- trigonal GaIn5N6 in P3m1: DFT (r2SCAN) cell volume per atom 15 Å^3/atom